Relaxed structures from a DFT study of these cases:
- an O vacancy with added 2 H near the interface of amorphous SiO2 on amorphous InGaZnO4
- an O vacancy near the interface of amorphous SiO2 on amorphous InGaZnO4

They can include metastable forms and reference structures, such as a clean host or a free molecule. Learned potentials proposed many of the starting structures, and made any amorphous part.

A periodic cell (Ga20H2In20O149Si35Zn20), relaxed in r2SCAN:
246
Lattice="11 0 0 0 11 0 0 0 26.3236" pbc="T T T"
O 6.913 4.535 0.019
O 4.772 10.292 0.048
Si 9.32 10.068 0.098
O 7.628 9.966 0.175
O 9.775 0.546 0.392
O 6.738 1.886 0.41
O 1.55 7.483 0.537
Zn 8.861 2.147 0.593
O 4.665 3.753 0.562
Zn 0.462 5.776 0.574
Ga 6.291 0.153 0.736
O 2.174 2.504 0.732
O 2.126 10.435 0.821
In 5.433 5.795 0.936
O 9.557 6.036 0.955
O 6.671 7.465 1.151
O 10.007 9.047 1.185
In 8.656 7.563 1.91
Ga 0.92 8.719 1.915
Zn 3.013 3.882 1.976
In 1.912 1.006 2.206
O 9.06 3.225 2.176
O 1.07 4.736 2.194
O 6.063 10.778 2.498
O 4.317 5.402 2.679
Zn 4.627 9.373 2.719
O 2.715 8.455 2.846
Ga 10.7 3.613 2.865
O 10.948 7.471 3.088
O 0.742 10.246 3.144
O 6.011 2.842 3.167
O 0.458 2.015 3.328
O 3.522 10.929 3.338
O 3.149 2.54 3.445
Zn 7.87 2.485 3.467
Zn 3.673 6.987 3.748
O 8.168 8.546 3.68
Ga 5.567 4.509 3.792
O 7.028 5.629 3.913
Zn 0.806 5.909 3.907
Zn 7.415 10.287 3.873
In 5.047 1.206 4.016
O 8.563 0.83 4.237
Ga 2.253 9.844 4.162
O 5.144 8.213 4.268
O 10.368 4.527 4.503
In 10.649 0.614 4.664
In 9.963 8.183 4.799
O 2.424 6.136 4.936
Zn 6.841 7.404 4.88
Ga 2.567 2.216 5.175
O 6.172 10.885 5.287
O 1.759 0.565 5.398
In 8.408 4.939 5.384
O 4.776 4.588 5.453
O 7.293 3.155 5.58
O 2.663 9.012 5.715
O 10.586 9.843 5.772
O 4.268 1.894 5.919
O 8.6 6.958 5.861
Zn 5.037 9.312 5.98
O 0.2 7.002 6.103
O 10.116 1.866 6.315
O 1.875 3.564 6.278
Zn 10.878 3.659 6.338
Ga 3.166 4.988 6.289
In 7.931 1.243 6.363
Ga 1.901 7.531 6.519
Ga 5.646 3.514 6.74
O 6.223 7.944 6.949
O 9.457 4.775 7.293
In 2.004 10.493 7.258
O 3.026 6.396 7.448
Ga 10.009 6.627 7.507
O 8.181 10.508 7.478
O 6.144 1.834 7.616
Zn 10.049 9.828 7.647
O 4.253 10.15 7.579
Ga 4.514 0.971 7.667
O 6.602 4.919 7.659
O 4.012 3.909 7.901
Ga 7.524 8.836 7.892
O 2.751 1.271 8.204
O 1.572 8.624 8.177
Zn 10.366 1.665 8.349
O 9.221 8.124 8.288
Ga 2.398 3.043 8.446
Zn 5.673 6.613 8.371
O 0.325 0.002 8.469
O 8.498 2.23 8.459
Ga 7.97 4.038 8.603
O 0.561 3.258 8.748
O 0.369 6.161 8.777
Ga 6.83 1.475 9.412
In 2.287 6.972 9.404
O 4.356 7.638 9.491
O 6.847 9.096 9.604
O 5.04 0.721 9.691
Ga 10.781 4.683 9.663
In 4.765 9.618 9.747
Zn 4.842 4.113 9.838
O 6.628 3.309 9.925
O 8.946 4.917 9.929
Zn 0.929 9.662 9.986
O 3.13 3.049 10.243
O 6.283 6.115 10.424
O 3.482 5.569 10.577
O 2.844 10.13 10.74
O 7.678 0.708 10.858
In 8.366 9.639 10.902
O 10.316 10.341 10.862
In 3.147 1.138 10.966
O 1.386 8.02 11.091
Ga 7.93 5.864 11.218
O 0.536 4.99 11.326
Ga 4.778 6.743 11.314
O 9.771 2.536 11.418
Zn 2.363 4.28 11.526
O 8.968 7.32 11.664
Ga 10.573 0.912 11.824
In 7.738 2.68 11.806
O 1.272 1.612 11.958
O 4.762 8.515 12.035
O 5.71 2.521 12.347
In 0.139 6.933 12.353
Zn 10.572 3.857 12.612
O 7.612 4.662 12.583
In 2.695 8.952 12.727
O 7.577 9.492 12.826
O 3.603 1.119 13.049
O 4.572 5.732 13.067
O 9.923 0.081 13.415
O 2.19 6.881 13.388
Si 5.106 1.548 13.531
O 2.454 4.18 13.455
Ga 5.757 9.209 13.52
O 10.234 5.526 13.639
Zn 8.515 7.918 13.553
O 5.928 0.145 13.654
Zn 7.907 0.23 13.704
O 10.407 8.419 13.717
O 1.368 10.189 13.762
In 5.958 4.233 13.892
Si 3.119 5.635 13.886
In 1.896 2.038 13.979
O 8.208 2.127 14.005
O 10.851 2.707 14.143
Si 10.834 9.919 14.16
O 6.642 7.762 14.388
O 4.079 9.213 14.506
O 5.095 2.545 14.778
Si 9.454 2.58 14.968
Si 9.764 5.485 15.185
O 8.657 6.676 15.414
O 9.084 4.061 15.529
O 6.367 5.308 15.534
O 3.437 5.651 15.472
Si 7.001 6.745 15.617
O 10.376 10.088 15.727
O 2.084 2.018 15.961
O 0.047 5.709 16.124
Si 4.048 9.691 16.073
O 9.69 1.604 16.233
O 5.374 10.595 16.266
O 2.73 10.515 16.482
O 7.891 10.781 16.48
Si 9.49 0.059 16.669
Si 3.6 5.114 16.996
O 6.645 7.426 17.036
Si 2.454 0.998 17.122
O 4.401 3.735 17.053
O 4.207 8.468 17.106
Si 6.496 0.182 17.246
O 6.303 1.781 17.411
O 2.103 4.941 17.605
Si 0.59 5.503 17.624
Si 4.942 2.519 17.936
O 4.461 6.107 17.95
Si 5.253 7.502 17.87
O 3.775 1.403 17.986
O 1.262 0.92 18.209
O 9.879 10.864 18.216
O 0.575 6.98 18.296
H 8.348 3.467 18.439
O 10.633 4.522 18.478
O 6.432 10.521 18.725
Si 10.943 0.733 19.09
Si 9.564 3.573 19.241
O 5.726 8.058 19.327
O 5.296 3.074 19.426
O 10.241 2.126 19.492
O 2.608 8.004 19.677
Si 1.151 7.291 19.761
Si 5.842 9.587 19.899
O 4.312 9.93 20.332
O 2.984 3.775 20.466
O 1.295 5.889 20.534
O 0.297 10.959 20.452
O 0.173 8.311 20.553
Si 4.584 3.78 20.678
O 9.141 4.199 20.703
O 5.025 5.336 20.851
Si 3.325 8.788 20.907
H 0.609 3.495 20.995
Si 1.679 4.45 21.148
O 6.708 9.765 21.244
Si 0.604 9.665 21.347
O 2.172 9.548 21.743
O 4.069 7.676 21.834
O 4.963 2.994 22.04
Si 4.982 6.369 22.089
Si 8.854 3.951 22.265
O 6.504 6.836 22.328
O 7.565 3.005 22.491
O 1.964 4.749 22.714
O 10.809 9.781 22.727
O 8.873 8.002 22.84
Si 6.742 10.339 22.777
O 6.08 0.815 22.885
Si 6.132 2.418 22.989
O 10.191 3.393 22.985
O 8.566 5.369 23.074
O 8.322 10.572 23.103
Si 7.832 6.836 23.209
O 4.415 5.56 23.403
Si 9.415 9.433 23.415
O 6.081 9.314 23.816
Si 2.952 5.05 23.932
O 5.828 2.893 24.514
Si 10.586 3.414 24.567
O 0.758 2.331 24.818
O 2.995 3.672 24.798
O 2.381 6.321 24.777
O 7.519 6.891 24.809
O 9.678 9.369 25
O 3.008 0.91 25.13
O 2.842 9.071 25.091
O 10.922 4.904 25.163
O 9.146 3.148 25.307
Si 2.263 2.353 25.437
In 8.715 5.256 25.599
In 6.186 8.448 25.644
Si 2.764 7.568 25.741
Si 3.168 10.465 25.902
Si 5.974 3.209 26.094
O 4.315 7.286 26.231

A periodic cell (Ga20H2In20O149Si35Zn20), relaxed in r2SCAN:
246
Lattice="11 0 0 0 11 0 0 0 26.3236" pbc="T T T"
O 6.943 4.568 0.043
O 4.399 7.463 0.134
Si 9.327 10.127 0.109
O 4.775 10.377 0.061
O 7.638 10.026 0.19
O 9.78 0.597 0.44
O 6.726 1.942 0.447
O 4.659 3.855 0.506
Zn 0.551 5.783 0.511
O 1.564 7.548 0.592
Ga 6.286 0.204 0.741
Zn 8.838 2.179 0.67
O 2.241 2.559 0.678
O 2.132 10.501 0.806
In 5.502 5.845 0.988
O 9.667 6.03 0.978
O 6.849 7.43 1.113
O 10.033 9.086 1.164
Ga 0.911 8.777 1.933
Zn 3.035 3.934 1.956
In 8.786 7.559 1.959
In 1.924 1.072 2.178
O 9.045 3.284 2.224
O 1.097 4.769 2.181
O 6.064 10.8 2.5
O 4.335 5.439 2.688
Zn 4.6 9.415 2.687
Ga 10.707 3.667 2.859
O 2.7 8.505 2.861
O 10.919 7.525 3.109
O 0.739 10.3 3.14
O 6.008 2.871 3.16
O 0.458 2.058 3.3
O 3.52 10.977 3.325
O 3.154 2.583 3.425
Zn 7.867 2.523 3.513
Zn 3.67 7.029 3.744
O 8.184 8.562 3.695
Ga 5.567 4.531 3.805
O 7.032 5.647 3.92
Zn 0.808 5.954 3.89
Zn 7.415 10.298 3.861
In 5.06 1.225 4.007
O 8.564 0.841 4.231
O 5.149 8.249 4.236
Ga 2.25 9.906 4.166
O 10.38 4.577 4.498
In 10.653 0.649 4.643
O 2.422 6.171 4.925
Zn 6.841 7.424 4.867
In 9.957 8.223 4.85
Ga 2.581 2.246 5.156
O 6.178 10.905 5.284
O 1.767 0.599 5.384
In 8.411 4.96 5.394
O 4.777 4.614 5.461
O 7.299 3.165 5.569
O 2.651 9.042 5.707
O 10.597 9.892 5.793
O 4.28 1.921 5.909
O 8.596 6.976 5.884
Zn 5.04 9.327 5.958
O 0.2 7.026 6.117
O 10.119 1.899 6.29
O 1.883 3.588 6.256
Zn 10.892 3.688 6.317
Ga 3.159 5.01 6.276
In 7.933 1.244 6.356
Ga 1.903 7.557 6.515
Ga 5.633 3.514 6.738
O 6.211 7.94 6.926
In 1.998 10.512 7.246
O 9.466 4.78 7.291
O 3.022 6.411 7.438
Ga 10.008 6.636 7.519
O 8.16 10.507 7.479
O 6.15 1.837 7.61
O 4.253 10.149 7.559
Ga 4.527 0.967 7.658
O 6.607 4.91 7.655
Zn 10.036 9.861 7.672
O 4.016 3.929 7.906
Ga 7.517 8.823 7.875
O 2.767 1.281 8.191
O 1.581 8.637 8.181
Zn 10.385 1.689 8.316
Zn 5.652 6.599 8.347
O 9.222 8.141 8.293
O 8.507 2.212 8.441
O 0.337 0.029 8.457
Ga 2.421 3.051 8.455
Ga 7.966 4.014 8.596
O 0.582 3.267 8.734
O 0.356 6.168 8.792
Ga 6.846 1.438 9.405
In 2.282 6.964 9.398
O 4.355 7.613 9.483
O 6.833 9.049 9.588
O 5.053 0.693 9.673
Ga 10.771 4.671 9.653
In 4.758 9.595 9.723
Zn 4.866 4.115 9.847
O 6.641 3.272 9.921
O 8.936 4.899 9.916
Zn 0.941 9.637 9.967
O 3.159 3.031 10.247
O 6.234 6.036 10.425
O 3.443 5.558 10.576
O 2.847 10.104 10.719
O 10.301 10.297 10.79
O 7.689 0.661 10.855
In 3.152 1.111 10.945
In 8.365 9.562 10.887
O 1.382 7.995 11.091
Ga 7.895 5.813 11.207
O 0.526 4.947 11.318
Ga 4.747 6.71 11.321
O 9.761 2.517 11.381
Zn 2.358 4.245 11.524
O 8.933 7.27 11.635
Ga 10.554 0.879 11.741
In 7.731 2.644 11.802
O 1.259 1.567 11.911
O 4.728 8.47 12.046
O 5.699 2.462 12.337
In 0.132 6.872 12.325
Zn 10.575 3.802 12.61
O 7.589 4.622 12.582
In 2.669 8.913 12.731
O 7.548 9.428 12.804
O 3.587 1.066 13.032
O 4.539 5.676 13.066
O 9.895 0.041 13.316
O 2.163 6.833 13.385
Si 5.088 1.494 13.525
O 2.42 4.127 13.451
Zn 8.487 7.853 13.534
Ga 5.726 9.16 13.527
O 5.906 0.087 13.644
Zn 7.882 0.19 13.614
O 10.233 5.468 13.632
O 10.385 8.373 13.621
O 1.331 10.164 13.747
In 5.928 4.178 13.881
Si 3.084 5.582 13.886
In 1.864 1.953 13.951
O 8.19 2.074 13.984
O 10.833 2.631 14.131
Si 10.781 9.875 14.075
O 6.603 7.708 14.376
O 4.04 9.167 14.523
O 5.082 2.489 14.771
Si 9.436 2.507 14.959
Si 9.744 5.429 15.173
O 8.623 6.616 15.365
O 9.087 3.995 15.518
O 6.338 5.248 15.524
O 3.393 5.602 15.474
Si 6.97 6.686 15.596
O 10.226 9.982 15.608
O 2.098 1.956 15.926
O 0.003 5.715 16.134
Si 4.001 9.649 16.091
O 9.654 1.491 16.197
O 5.287 10.61 16.268
O 2.669 10.447 16.519
O 7.795 10.739 16.505
Si 9.406 10.945 16.609
Si 3.55 5.065 16.999
O 6.624 7.362 17.018
Si 2.406 0.951 17.117
O 4.344 3.682 17.058
O 4.202 8.435 17.133
Si 6.411 0.155 17.272
O 6.231 1.75 17.484
O 2.051 4.894 17.607
Si 0.52 5.409 17.626
O 4.426 6.055 17.943
Si 5.243 7.437 17.868
O 3.693 1.374 18.03
Si 4.865 2.49 17.986
O 9.887 10.6 18.104
O 1.164 0.913 18.151
O 10.515 4.33 18.316
O 0.458 6.81 18.443
O 6.314 10.455 18.73
Si 10.852 0.553 18.987
O 9.938 1.866 19.279
O 5.739 7.961 19.329
O 5.19 3.088 19.468
Si 10.353 3.389 19.622
Si 0.979 7.062 19.942
O 2.519 7.589 19.939
Si 5.734 9.498 19.888
H 0.681 3.211 20.186
O 4.159 9.723 20.226
O 0.291 10.829 20.352
O 2.937 3.911 20.534
Si 4.537 3.807 20.744
O 9.259 3.993 20.68
O 0.858 5.63 20.706
O 0.086 8.206 20.657
O 5.075 5.316 21.005
Si 3.27 8.596 20.976
Si 0.573 9.599 21.345
O 6.542 9.759 21.256
Si 1.766 4.521 21.478
O 2.129 9.431 21.755
O 4.16 7.676 21.973
O 4.864 2.965 22.091
H 1.077 3.445 22.15
Si 8.843 3.892 22.238
Si 5.106 6.387 22.211
O 6.627 6.907 22.284
O 7.48 3.05 22.434
O 2.43 5.391 22.674
O 10.805 9.884 22.717
O 8.986 8.013 22.845
Si 6.69 10.333 22.777
O 6.054 0.819 22.916
O 8.646 5.364 22.95
Si 6.087 2.423 22.996
O 10.089 3.258 23.045
O 8.286 10.557 23.02
Si 7.952 6.829 23.164
Si 9.421 9.484 23.398
O 4.731 5.657 23.659
O 6.086 9.32 23.863
Si 3.209 5.162 24.049
O 5.849 2.909 24.528
Si 10.57 3.407 24.594
O 3.009 3.656 24.63
O 0.762 2.346 24.831
O 7.627 6.875 24.766
O 9.66 9.469 24.988
O 3.014 0.929 25.075
O 10.947 4.927 25.09
O 2.601 6.247 25.091
O 2.885 9.082 25.132
Si 2.292 2.381 25.383
O 9.167 3.192 25.406
In 8.754 5.291 25.653
In 6.31 8.45 25.665
Si 2.857 7.635 25.897
Si 3.188 10.513 25.896
Si 5.986 3.262 26.097

A periodic cell (Ga20H2In20O149Si35Zn20), relaxed in r2SCAN:
246
Lattice="11 0 0 0 11 0 0 0 26.3236" pbc="T T T"
O 6.915 4.529 0.014
O 4.774 10.285 0.046
Si 9.323 10.061 0.094
O 7.631 9.959 0.172
O 9.778 0.539 0.387
O 6.74 1.879 0.408
O 1.554 7.475 0.534
Zn 8.864 2.14 0.589
O 4.667 3.746 0.559
Zn 0.464 5.769 0.57
Ga 6.294 0.146 0.733
O 2.177 2.496 0.728
O 2.127 10.427 0.818
In 5.436 5.788 0.934
O 9.559 6.029 0.951
O 6.675 7.458 1.147
O 10.01 9.041 1.182
In 8.66 7.556 1.907
Ga 0.924 8.713 1.912
Zn 3.016 3.875 1.972
In 1.916 0.998 2.203
O 9.064 3.217 2.172
O 1.073 4.728 2.19
O 6.066 10.771 2.495
O 4.321 5.395 2.676
Zn 4.631 9.366 2.716
O 2.719 8.448 2.843
Ga 10.703 3.606 2.862
O 10.952 7.464 3.084
O 0.745 10.239 3.141
O 6.015 2.835 3.164
O 0.461 2.008 3.325
O 3.525 10.922 3.335
O 3.153 2.533 3.441
Zn 7.874 2.479 3.464
Zn 3.677 6.98 3.746
O 8.172 8.539 3.677
Ga 5.57 4.502 3.789
O 7.032 5.622 3.91
Zn 0.81 5.902 3.903
Zn 7.419 10.28 3.87
In 5.05 1.198 4.013
O 8.567 0.823 4.233
Ga 2.257 9.837 4.159
O 5.148 8.207 4.265
O 10.372 4.52 4.5
In 10.653 0.607 4.661
In 9.967 8.175 4.795
O 2.428 6.129 4.933
Zn 6.845 7.397 4.878
Ga 2.571 2.209 5.172
O 6.176 10.878 5.284
O 1.763 0.558 5.395
In 8.412 4.933 5.382
O 4.779 4.581 5.451
O 7.297 3.147 5.577
O 2.667 9.005 5.713
O 10.589 9.836 5.769
O 4.271 1.887 5.916
O 8.604 6.951 5.858
Zn 5.041 9.305 5.977
O 0.204 6.996 6.1
O 10.119 1.859 6.312
O 1.879 3.557 6.275
Zn 10.882 3.652 6.335
Ga 3.17 4.981 6.287
In 7.934 1.236 6.36
Ga 1.905 7.524 6.517
Ga 5.65 3.507 6.737
O 6.228 7.937 6.946
O 9.462 4.768 7.29
In 2.009 10.486 7.255
O 3.03 6.389 7.445
Ga 10.013 6.62 7.504
O 8.184 10.502 7.475
O 6.148 1.827 7.613
Zn 10.053 9.821 7.644
O 4.258 10.143 7.576
Ga 4.519 0.964 7.664
O 6.607 4.912 7.656
O 4.016 3.902 7.898
Ga 7.528 8.829 7.89
O 2.756 1.264 8.201
O 1.577 8.617 8.175
Zn 10.37 1.658 8.345
O 9.226 8.117 8.285
Ga 2.403 3.036 8.443
Zn 5.678 6.606 8.369
O 8.502 2.223 8.456
O 0.329 10.995 8.466
Ga 7.975 4.031 8.6
O 0.566 3.251 8.745
O 0.373 6.154 8.774
Ga 6.835 1.468 9.409
In 2.292 6.965 9.401
O 4.36 7.63 9.488
O 6.852 9.089 9.601
O 5.044 0.714 9.688
Ga 10.785 4.676 9.661
In 4.769 9.611 9.745
Zn 4.846 4.105 9.835
O 6.632 3.302 9.922
O 8.951 4.91 9.926
Zn 0.934 9.655 9.982
O 3.134 3.041 10.241
O 6.288 6.108 10.42
O 3.487 5.561 10.575
O 2.849 10.123 10.737
O 7.683 0.701 10.855
In 8.371 9.631 10.899
O 10.32 10.334 10.858
In 3.152 1.131 10.963
O 1.39 8.012 11.088
Ga 7.935 5.857 11.214
O 0.541 4.983 11.323
Ga 4.783 6.736 11.312
O 9.775 2.53 11.415
Zn 2.368 4.273 11.524
O 8.973 7.313 11.661
Ga 10.577 0.905 11.821
In 7.742 2.673 11.803
O 1.277 1.605 11.955
O 4.767 8.508 12.032
O 5.715 2.514 12.344
In 0.143 6.926 12.35
Zn 10.577 3.85 12.609
O 7.616 4.655 12.58
In 2.699 8.945 12.725
O 7.582 9.485 12.824
O 3.608 1.113 13.046
O 4.577 5.725 13.064
O 9.928 0.074 13.412
O 2.194 6.874 13.385
Si 5.111 1.541 13.529
O 2.458 4.173 13.453
Ga 5.762 9.202 13.518
O 10.238 5.518 13.636
Zn 8.519 7.91 13.551
O 5.933 0.138 13.651
Zn 7.911 0.223 13.701
O 10.411 8.412 13.714
O 1.373 10.182 13.759
In 5.963 4.226 13.89
Si 3.123 5.628 13.883
In 1.901 2.031 13.977
O 8.213 2.12 14.002
O 10.855 2.7 14.141
Si 10.838 9.912 14.157
O 6.646 7.756 14.387
O 4.083 9.207 14.503
O 5.1 2.538 14.775
Si 9.459 2.573 14.965
Si 9.768 5.478 15.182
O 8.662 6.67 15.41
O 9.089 4.054 15.527
O 6.372 5.302 15.532
O 3.442 5.645 15.469
Si 7.006 6.739 15.614
O 10.38 10.081 15.724
O 2.089 2.011 15.958
O 0.051 5.702 16.121
Si 4.052 9.685 16.07
O 9.695 1.597 16.231
O 5.378 10.59 16.263
O 2.734 10.509 16.48
O 7.895 10.774 16.477
Si 9.495 0.051 16.666
Si 3.604 5.108 16.994
O 6.65 7.418 17.035
Si 2.458 0.991 17.12
O 4.405 3.729 17.051
O 4.212 8.462 17.102
Si 6.501 0.176 17.243
O 6.307 1.775 17.409
O 2.107 4.935 17.602
Si 0.594 5.498 17.621
Si 4.947 2.512 17.934
O 4.465 6.101 17.947
Si 5.258 7.496 17.867
O 3.78 1.397 17.984
O 1.266 0.914 18.207
O 9.884 10.856 18.212
O 0.579 6.975 18.292
H 8.352 3.465 18.432
O 10.638 4.518 18.477
O 6.436 10.515 18.722
Si 10.947 0.728 19.087
Si 9.566 3.568 19.236
O 5.73 8.052 19.325
O 5.299 3.068 19.424
O 10.241 2.12 19.485
O 2.612 8.002 19.672
Si 1.156 7.288 19.756
Si 5.847 9.581 19.896
O 4.318 9.925 20.33
O 2.987 3.768 20.463
O 1.303 5.886 20.531
O 0.177 8.307 20.548
O 0.3 10.956 20.45
Si 4.587 3.775 20.675
O 9.142 4.192 20.698
O 5.027 5.33 20.847
Si 3.329 8.784 20.903
H 0.61 3.495 20.988
Si 1.683 4.446 21.144
O 6.713 9.758 21.241
Si 0.608 9.661 21.344
O 2.175 9.544 21.739
O 4.071 7.67 21.83
O 4.967 2.989 22.037
Si 4.984 6.363 22.085
Si 8.856 3.944 22.261
O 6.506 6.83 22.325
O 7.569 2.998 22.491
O 1.967 4.742 22.71
O 10.811 9.775 22.724
O 8.876 7.996 22.835
Si 6.745 10.333 22.774
O 6.082 0.808 22.879
Si 6.134 2.411 22.986
O 10.193 3.386 22.981
O 8.568 5.363 23.069
O 8.325 10.566 23.101
Si 7.835 6.83 23.204
O 4.418 5.554 23.399
Si 9.418 9.426 23.412
O 6.083 9.309 23.813
Si 2.955 5.043 23.928
O 5.829 2.884 24.511
Si 10.589 3.408 24.563
O 0.76 2.324 24.814
O 2.998 3.664 24.793
O 2.385 6.313 24.775
O 7.523 6.884 24.805
O 9.68 9.36 24.997
O 3.01 0.902 25.126
O 2.845 9.063 25.088
O 10.925 4.898 25.159
O 9.149 3.141 25.303
Si 2.265 2.346 25.433
In 8.717 5.249 25.595
In 6.189 8.441 25.64
Si 2.767 7.56 25.738
Si 3.17 10.457 25.899
Si 5.976 3.202 26.09
O 4.319 7.279 26.228

A periodic cell (Ga20H2In20O149Si35Zn20, charge +1, net moment 1 μB), relaxed in r2SCAN:
246
Lattice="11 0 0 0 11 0 0 0 26.3236" pbc="T T T"
O 6.919 4.526 0.021
Si 9.345 10.076 0.083
O 4.752 10.269 0.123
O 7.65 9.962 0.163
O 9.791 0.544 0.442
O 6.741 1.877 0.408
O 1.573 7.456 0.549
Zn 8.865 2.143 0.578
O 4.672 3.744 0.577
Zn 0.478 5.763 0.567
Ga 6.305 0.14 0.736
O 2.166 2.478 0.745
O 2.091 10.393 0.834
In 5.458 5.787 0.949
O 9.575 6.014 0.974
O 10.036 9.033 1.149
O 6.696 7.461 1.162
In 8.688 7.566 1.903
Ga 0.941 8.737 1.888
Zn 3.039 3.865 1.961
In 1.901 0.989 2.212
O 9.101 3.208 2.173
O 1.095 4.724 2.198
O 6.082 10.79 2.508
O 4.337 5.4 2.689
Zn 4.629 9.384 2.683
O 2.725 8.456 2.848
Ga 10.73 3.604 2.875
O 10.963 7.485 3.085
O 6.049 2.842 3.194
O 0.746 10.252 3.161
O 3.522 10.93 3.341
O 0.509 2.031 3.399
Zn 7.898 2.449 3.424
O 3.193 2.544 3.45
Zn 3.694 6.991 3.738
O 8.19 8.546 3.683
Ga 5.582 4.509 3.801
O 7.045 5.628 3.915
Zn 0.831 5.918 3.87
Zn 7.421 10.283 3.879
In 5.051 1.208 4.008
O 8.576 0.825 4.247
Ga 2.263 9.83 4.163
O 5.16 8.231 4.252
O 10.389 4.53 4.511
In 10.658 0.608 4.694
In 9.98 8.175 4.802
O 2.431 6.149 4.934
Zn 6.853 7.408 4.857
Ga 2.571 2.22 5.16
O 6.18 10.904 5.302
O 1.776 0.573 5.429
In 8.432 4.935 5.36
O 4.794 4.605 5.464
O 7.291 3.171 5.644
O 2.695 9.012 5.724
O 10.636 9.824 5.781
O 4.278 1.903 5.934
O 8.607 6.955 5.878
Zn 5.033 9.315 5.966
O 0.201 6.993 6.123
O 10.084 1.875 6.333
O 1.885 3.556 6.292
Zn 10.88 3.659 6.341
Ga 3.173 4.993 6.276
In 7.898 1.237 6.362
Ga 1.907 7.527 6.503
Ga 5.653 3.515 6.747
O 6.224 7.951 6.936
O 9.429 4.763 7.306
In 2.038 10.492 7.262
O 3.026 6.393 7.447
O 8.229 10.498 7.432
Ga 9.999 6.621 7.518
Zn 10.084 9.813 7.65
O 4.279 10.168 7.593
Ga 4.543 0.985 7.652
O 6.157 1.848 7.689
O 6.56 4.899 7.75
O 4.006 3.907 7.889
Ga 7.534 8.851 7.851
O 1.571 8.622 8.176
O 2.796 1.263 8.287
Zn 10.359 1.655 8.331
O 9.213 8.123 8.322
Ga 2.389 3.052 8.413
Zn 5.666 6.64 8.353
O 0.358 0.017 8.452
O 8.492 2.209 8.565
Ga 7.986 4.031 8.598
O 0.555 3.249 8.73
O 0.347 6.145 8.797
In 2.275 6.958 9.39
Ga 6.849 1.477 9.53
O 4.343 7.665 9.476
O 6.856 9.172 9.558
Ga 10.789 4.65 9.694
O 5.088 0.715 9.784
Zn 4.84 4.139 9.764
In 4.775 9.631 9.752
Zn 0.934 9.637 9.948
O 6.609 3.312 10.027
O 8.943 4.899 9.953
O 3.121 3.076 10.229
O 6.314 6.215 10.397
O 3.53 5.58 10.541
O 2.833 10.111 10.727
O 10.268 10.313 10.738
In 3.085 1.132 10.821
In 8.408 9.459 10.864
O 7.732 0.783 11.064
O 1.392 8.02 11.09
Ga 7.949 5.939 11.164
O 0.603 5.002 11.312
Ga 4.782 6.793 11.27
O 9.878 2.635 11.395
Zn 2.461 4.301 11.549
O 9.005 7.365 11.635
Ga 10.485 0.906 11.657
In 7.865 2.864 11.806
O 1.231 1.469 11.875
O 4.76 8.541 12.033
In 0.175 6.908 12.35
O 5.742 2.64 12.497
O 7.599 4.804 12.579
Zn 10.878 3.808 12.688
In 2.693 8.979 12.704
O 7.531 9.429 12.765
O 3.602 1.106 12.937
O 4.54 5.821 13.052
O 9.904 0.073 13.287
Zn 7.874 0.304 13.271
O 2.394 4.282 13.442
O 2.173 6.979 13.439
Si 5.064 1.491 13.481
Ga 5.749 9.188 13.538
O 5.92 0.144 13.635
O 10.279 5.494 13.617
Zn 8.52 7.925 13.578
O 10.423 8.432 13.665
In 5.954 4.428 13.831
O 1.336 10.268 13.808
In 1.727 1.505 13.936
O 8.218 2.143 13.896
Si 3.079 5.694 13.89
Si 10.763 9.941 14.113
O 10.885 2.598 14.182
O 6.645 7.787 14.459
O 4.048 9.245 14.5
O 5.114 2.619 14.666
Si 9.429 2.542 14.922
Si 9.789 5.455 15.157
O 8.684 6.661 15.369
O 9.087 4.037 15.461
O 3.473 5.674 15.463
O 6.391 5.307 15.555
Si 7.039 6.746 15.659
O 10.28 10.1 15.658
O 2.363 1.86 15.789
O 0.052 5.664 16.119
Si 4.037 9.639 16.098
O 9.565 1.575 16.203
O 5.317 10.61 16.27
O 2.708 10.399 16.603
O 7.833 10.695 16.578
Si 9.414 0.031 16.663
O 4.408 3.683 16.971
Si 3.617 5.085 16.972
Si 2.491 0.951 17.097
O 6.716 7.358 17.111
O 4.278 8.378 17.058
Si 6.443 0.153 17.283
O 6.272 1.763 17.396
O 2.121 4.894 17.572
Si 0.602 5.448 17.619
Si 4.928 2.511 17.943
Si 5.29 7.437 17.898
O 1.194 1.061 18.043
O 3.757 1.396 18.021
O 4.497 6.036 17.953
O 9.91 10.834 18.176
O 0.577 6.919 18.297
H 8.351 3.447 18.437
O 10.658 4.447 18.461
O 6.318 10.522 18.765
Si 10.967 0.736 19.023
Si 9.566 3.536 19.244
O 5.283 3.115 19.403
O 5.705 8.03 19.353
O 10.213 2.075 19.506
O 2.583 7.904 19.73
Si 1.101 7.239 19.782
Si 5.775 9.559 19.937
O 0.464 10.929 20.317
O 2.99 3.838 20.443
O 4.241 9.869 20.363
O 0.125 8.302 20.517
O 1.172 5.842 20.578
Si 4.586 3.807 20.676
O 9.15 4.176 20.698
O 5.071 5.343 20.872
H 0.647 3.409 21.028
Si 3.282 8.712 20.956
Si 1.664 4.424 21.169
Si 0.589 9.658 21.292
O 6.646 9.749 21.276
O 2.117 9.453 21.791
O 4.056 7.634 21.89
O 4.95 2.992 22.023
Si 5.001 6.35 22.131
Si 8.852 3.943 22.263
O 6.509 6.853 22.375
O 7.552 3.009 22.492
O 10.717 9.893 22.607
O 1.986 4.726 22.726
O 8.884 8.021 22.847
Si 6.679 10.339 22.804
O 6.031 0.822 22.887
Si 6.114 2.423 22.985
O 10.188 3.379 22.984
O 8.582 5.371 23.061
O 8.252 10.576 23.138
Si 7.862 6.839 23.218
O 4.442 5.514 23.43
Si 9.395 9.476 23.39
Si 2.971 5.014 23.949
O 6.009 9.332 23.856
O 5.817 2.896 24.513
Si 10.587 3.399 24.564
O 0.751 2.308 24.825
O 2.999 3.633 24.812
O 2.404 6.283 24.798
O 7.566 6.895 24.824
O 9.731 9.436 24.965
O 2.854 9.042 25.107
O 2.999 0.874 25.158
O 10.928 4.886 25.166
O 9.143 3.139 25.299
Si 2.255 2.321 25.448
In 8.729 5.246 25.613
In 6.204 8.428 25.652
Si 2.784 7.536 25.751
Si 3.159 10.431 25.928
Si 5.974 3.201 26.092
O 4.337 7.267 26.243
